C5H5NS (space group No. 14)
functional: r²SCAN+rVV10 shifted to the HSE06 gap
refractive index at 589 nm nearly parallel to a*: 1.70
refractive index for 589 nm light polarised parallel to the b-axis: 2.21
refractive index at 7° from [001] at a wavelength of 589 nm: 2.35

MgZnS2 (space group Pna21)
functional: r²SCAN shifted to the HSE06 gap
refractive index na at 589 nm: 2.18
refractive index for 589 nm light polarised parallel to the b-axis: 2.18
refractive index nc at 589 nm: 2.20

TiBO3 (space group No. 15)
functional: r²SCAN+U shifted to the HSE06 gap
refractive index at 8° from [001] at a wavelength of 589 nm: 1.95
refractive index at 589 nm nearly parallel to a*: 2.00
refractive index for 589 nm light polarised parallel to the b-axis: 2.03

strontium manganese chloride (SrMn5Cl12) (space group No. 12)
functional: r²SCAN+U+rVV10 shifted to the HSE06 gap
refractive index at 589 nm normal to the ab plane: 1.78
refractive index for 589 nm light polarised parallel to the b-axis: 1.83
refractive index na at 589 nm: 1.83

NpOBr4 (space group No. 87)
functional: r²SCAN+rVV10 shifted to the HSE06 gap
no(589 nm): 3.70
refractive index nc at 589 nm: 2.45

CaBi4Ti4O15 (space group Cmc21)
functional: r²SCAN shifted to the HSE06 gap with spin–orbit coupling
refractive index na at 589 nm: 2.45
refractive index for 589 nm light polarised parallel to the b-axis: 2.50
refractive index nc at 589 nm: 2.43

calcium indium niobium oxide (Ca10InNb5O24) (space group No. 1)
functional: r²SCAN shifted to the HSE06 gap
real part of the refractive index at 589 nm with the electric field 54° off the a axis: 2.06
RI at 589 nm (vibration direction 24° from b): 2.08
refractive index at 30° from [001] at a wavelength of 589 nm: 2.09

cesium chromium hydride (Cs3Cr2H9) (space group No. 194)
functional: r²SCAN shifted to the HSE06 gap
no(589 nm): 1.69
refractive index nc at 589 nm: 1.80

lead sulfide (PbS) (space group No. 194)
functional: r²SCAN shifted to the HSE06 gap with spin–orbit coupling
no(589 nm): 3.39
refractive index nc at 589 nm: 5.10
experimental value: PbS (Fm-3m): refractive index 3.91, refractive index 4.1 (bulk)

Fe2Ca3Si4O14 (space group No. 15)
functional: r²SCAN+U shifted to the HSE06 gap
real part of the refractive index at 589 nm with the electric field 22° off the a axis: 1.78
refractive index for 589 nm light polarised parallel to the b-axis: 1.80
refractive index at 11° from [001] at a wavelength of 589 nm: 1.87

CaMg6ZnO8 (space group P4/mmm)
functional: r²SCAN shifted to the HSE06 gap
no(589 nm): 1.79
refractive index nc at 589 nm: 1.78

rubidium titanium tin chloride (RbTiSn2Cl8) (space group No. 2)
functional: r²SCAN+U+rVV10 shifted to the HSE06 gap
RI at 589 nm (vibration direction 41° from b): 1.95
refractive index at 32° from [001] at a wavelength of 589 nm: 2.02
real part of the refractive index at 589 nm with the electric field 44° off the a axis: 2.07

ScCmCl6 (space group No. 5)
functional: r²SCAN+rVV10 shifted to the HSE06 gap
refractive index at 589 nm normal to the ab plane: 1.80
refractive index na at 589 nm: 1.84
refractive index for 589 nm light polarised parallel to the b-axis: 1.85

Cm2(CN2)NCl (space group Cmmm)
functional: r²SCAN shifted to the HSE06 gap
refractive index na at 589 nm: 2.39
refractive index for 589 nm light polarised parallel to the b-axis: 2.46
refractive index nc at 589 nm: 2.33

strontium lanthanum silver telluride (SrLaAgTe3) (space group No. 12)
functional: r²SCAN+rVV10 shifted to the HSE06 gap
real part of the refractive index at 589 nm with the electric field 33° off the a axis: 3.26
refractive index for 589 nm light polarised parallel to the b-axis: 3.31
refractive index at 46° from [001] at a wavelength of 589 nm: 3.42

scheelite-type W2GdNaO8 (space group No. 82)
functional: r²SCAN shifted to the HSE06 gap
no(589 nm): 2.07
refractive index nc at 589 nm: 2.02

VS2 (space group R3m)
functional: r²SCAN+rVV10 shifted to the HSE06 gap
no(589 nm): 3.79
refractive index nc at 589 nm: 3.23

CuGaSnS4 (space group I-4)
functional: r²SCAN shifted to the HSE06 gap
no(589 nm): 3.06
refractive index nc at 589 nm: 2.84

magnesium aluminum vanadium sulfide (MgAlVS4) (space group No. 74)
functional: r²SCAN shifted to the HSE06 gap
refractive index na at 589 nm: 3.10
refractive index for 589 nm light polarised parallel to the b-axis: 2.47
refractive index nc at 589 nm: 2.40

barium scandium phosphide (Ba3ScP3) (space group No. 62)
functional: r²SCAN+rVV10 shifted to the HSE06 gap
refractive index na at 589 nm: 3.69
refractive index for 589 nm light polarised parallel to the b-axis: 3.57
refractive index nc at 589 nm: 3.49

YScO3 (space group Imma)
functional: r²SCAN shifted to the HSE06 gap
refractive index na at 589 nm: 2.03
refractive index for 589 nm light polarised parallel to the b-axis: 2.02
refractive index nc at 589 nm: 2.08

wurtz-stannite SnCdLi2S4
functional: r²SCAN shifted to the HSE06 gap
refractive index na at 589 nm: 2.27
refractive index for 589 nm light polarised parallel to the b-axis: 2.26
refractive index nc at 589 nm: 2.28

CaGaO4B (space group No. 37)
functional: r²SCAN shifted to the HSE06 gap
refractive index na at 589 nm: 1.63
refractive index for 589 nm light polarised parallel to the b-axis: 1.63
refractive index nc at 589 nm: 1.66

manganese iron chloride (Mn3FeCl8) (space group No. 12)
functional: r²SCAN+U+rVV10 shifted to the HSE06 gap
real part of the refractive index at 589 nm with the electric field 19° off the a axis: 1.83
refractive index at 52° from [001] at a wavelength of 589 nm: 1.89
refractive index for 589 nm light polarised parallel to the b-axis: 1.89

strontium indium neptunium fluoride (SrIn2NpF8) (space group No. 47)
functional: r²SCAN shifted to the HSE06 gap
refractive index na at 589 nm: 1.94
refractive index for 589 nm light polarised parallel to the b-axis: 1.83
refractive index nc at 589 nm: 1.87

barium bismuth oxide (Ba2Bi2O7) (space group No. 74)
functional: r²SCAN shifted to the HSE06 gap
refractive index na at 589 nm: 2.47
refractive index for 589 nm light polarised parallel to the b-axis: 2.51
refractive index nc at 589 nm: 2.40

sodium bismuth neptunium oxide (Na2BiNpO6) (space group No. 14)
functional: r²SCAN shifted to the HSE06 gap with spin–orbit coupling
refractive index at 62° from [001] at a wavelength of 589 nm: 2.59
refractive index for 589 nm light polarised parallel to the b-axis: 2.61
real part of the refractive index at 589 nm with the electric field 27° off the a axis: 2.71

Sr3Ac2UN6 (space group C2/m)
functional: r²SCAN shifted to the HSE06 gap
n (λ = 589 nm, E nearly ⊥ ab): 2.75
real part of the refractive index at 589 nm with the electric field 3° off the a axis: 2.90
refractive index for 589 nm light polarised parallel to the b-axis: 2.91

MgMoN2 (space group P63/mmc)
functional: r²SCAN shifted to the HSE06 gap
no(589 nm): 3.95
refractive index nc at 589 nm: 2.81

Tb3Si2S8I (space group C2/c)
functional: r²SCAN shifted to the HSE06 gap
refractive index at 42° from [001] at a wavelength of 589 nm: 2.57
refractive index for 589 nm light polarised parallel to the b-axis: 2.58
real part of the refractive index at 589 nm with the electric field 32° off the a axis: 2.59

radium lead selenide (Ra2PbSe3) (space group No. 71)
functional: r²SCAN+rVV10 shifted to the HSE06 gap
refractive index na at 589 nm: 2.84
refractive index for 589 nm light polarised parallel to the b-axis: 3.18
refractive index nc at 589 nm: 2.74

thallium bismuth scandium selenide (Tl3BiSc2Se6) (space group No. 12)
functional: r²SCAN+rVV10 shifted to the HSE06 gap
refractive index for 589 nm light polarised parallel to the b-axis: 3.83
real part of the refractive index at 589 nm with the electric field 42° off the a axis: 3.91
refractive index at 25° from [001] at a wavelength of 589 nm: 4.02